DFT results

At the DFT-PBEsol level, intermetallic Ba₂Cu₄Sn₃Bi [P4̄m2] (+1% biaxial strain in the (100) plane) (remark: doubtful) shows an average DOS within approximately ±0.2 eV of the Fermi level of 0.534 states/eV per atom. At the DFT-r2SCAN level, TlAlPAs [I41md] (on the lattice of InAlPAs) shows an average DOS within approximately ±0.2 eV of the Fermi level of 0.311 states/eV per atom. At the HISS level, intermetallic Rh₅Pd [P3̄m1] shows an average DOS within approximately ±0.2 eV of the Fermi level of 0.798 states/eV per atom. According to r²SCAN+D3(BJ), Au2AgIn2Sn [R3m] (-3.6% biaxial strain in the (0001) plane) has an average DOS within approximately ±0.2 eV of the Fermi level of 0.316 states/eV per atom. According to BEEF-vdW, Sc6CoNi [Pmmm] has an average DOS within approximately ±0.2 eV of the Fermi level of 1.482 states/eV per atom, a spin polarisation of the electronic states near the Fermi level of -2.50 % and a maximum atom-resolved spin moment of 0.445 μ_B. According to DFT-r2SCAN, intermetallic Mn₃FePd₂ [P4/mmm] has an average DOS within approximately ±0.2 eV of the Fermi level of 0.502 states/eV per atom, a spin polarisation of the electronic states near the Fermi level of -46.37 % and a maximum atom-resolved spin moment of 4.052 μ_B. At the DFT (LDA) level, AgCuSe [P63/mmc] shows an average DOS within approximately ±0.2 eV of the Fermi level of 0.040 states/eV per atom. According to DFT-HSE06, Ag [Fm-3m] has an average DOS within approximately ±0.2 eV of the Fermi level of 0.237 states/eV per atom, an average Fermi velocity of 16.07 10⁵ m/s, a G_VRH of 28.67 GPa, a Hill-averaged Young's modulus of 77.58 GPa, a Poisson's ratio from the Hill-averaged bulk and shear moduli of 0.353 and an aggregate compressional wave velocity VP of 3.533 km/s. Measurements on Ag (Fm-3m) find a shear modulus of 28 GPa (approximate), a Young's modulus of 76 GPa (fcc, annealed), a Poisson's ratio of 0.38 (298 K) and a longitudinal speed of sound of 3.6 km/s (approximate). According to DFT-PBEsol, intermetallic Ba₂AgAl [R3m] has an average DOS within approximately ±0.2 eV of the Fermi level of 0.790 states/eV per atom, an average Fermi velocity of 2.673 10⁵ m/s, a G_VRH of 6.37 GPa, a Hill-averaged Young's modulus of 16.48 GPa, an elastic modulus C11 of 37.27 GPa and an elastic modulus C12 of 12.94 GPa. At the MS-PBEl level, sodium chromium fluoride (NaCrF₆) [Fm3̄m] (on the lattice of NaMoF6) (remark: doubtful: the average over energy may be far from the value at the Fermi level itself, and can even change the other way) shows an average DOS within approximately ±0.2 eV of the Fermi level of 0.993 states/eV per atom. At the DFT-PBEsol level, Ni3Co3Ga2 [Pmmm] shows an average DOS within approximately ±0.2 eV of the Fermi level of 1.097 states/eV per atom, a spin polarisation of the electronic states near the Fermi level of -70.62 %, a G_VRH of 72.55 GPa, a Hill-averaged Young's modulus of 194.8 GPa, a maximum atom-resolved spin moment of 1.462 μ_B and a Poisson's ratio from the Hill-averaged bulk and shear moduli of 0.343. According to SOGGA11, Ta4W5 [C2/m] has an average DOS within approximately ±0.2 eV of the Fermi level of 0.577 states/eV per atom. According to rVV10, niobium tin telluride (Nb₂SnTe₆) [C2/m] has an average DOS within approximately ±0.2 eV of the Fermi level of 0.539 states/eV per atom. At the DFT-HSE06 level, YOs2GeP [I4mm] shows an average DOS within approximately ±0.2 eV of the Fermi level of 0.283 states/eV per atom. According to LDA (VWN), intermetallic TiFe₄Ir [F4̄3m] (spins up-up-down-down) has an average DOS within approximately ±0.2 eV of the Fermi level of 1.630 states/eV per atom, a maximum atom-resolved spin moment of 1.192 μ_B and a ΔE vs. the FM-start solution of 75.81 meV per Fe atom. At the DFT-HSE06 level, NiAu2InBi [P3m1] shows an average DOS within approximately ±0.2 eV of the Fermi level of 0.381 states/eV per atom. According to DFT-PBEsol, chromium germanide (Cr₇Ge) [Pm3̄] (-2% biaxial strain in the (111) plane) has an average DOS within approximately ±0.2 eV of the Fermi level of 0.921 states/eV per atom, a strain energy per atom of 11.05 meV per atom and a half-trace of the in-plane stress tensor (compression negative) of -7.828 GPa. According to DFT-HSE06, calcium iridium zinc carbide (Ca₂IrZnC) [P4/mmm] has an average DOS within approximately ±0.2 eV of the Fermi level of 0.301 states/eV per atom. At the DFT-PBEsol level, intermetallic TaPd [P4/nmm] shows an average DOS within approximately ±0.2 eV of the Fermi level of 0.543 states/eV per atom and an average Fermi velocity of 4.530 10⁵ m/s. According to OFR2, magnesium indium telluride (Mg₃InTe₄) [Cmmm] has an average DOS within approximately ±0.2 eV of the Fermi level of 0.181 states/eV per atom. According to LAK, CaIn2As [P4/mmm] has an average DOS within approximately ±0.2 eV of the Fermi level of 0.345 states/eV per atom and an average Fermi velocity of 8.800 10⁵ m/s. At the DFT-HSE06 level, ordered InAs₀.₅Sb₀.₅ [P4/nmm] (started as Pmmn) (remark: doubtful) shows an average DOS within approximately ±0.2 eV of the Fermi level of 0.276 states/eV per atom. According to DFT (LDA), ZrTe3 [P4/mmm] (remark: doubtful) has an average DOS within approximately ±0.2 eV of the Fermi level of 0.918 states/eV per atom and an average Fermi velocity of 4.474 10⁵ m/s. At the HSEsol level, HfMn2Sb2 [I4/mmm] shows an average DOS within approximately ±0.2 eV of the Fermi level of 0.479 states/eV per atom, a spin polarisation of the electronic states near the Fermi level of -22.40 % and a maximum atom-resolved spin moment of 3.988 μ_B.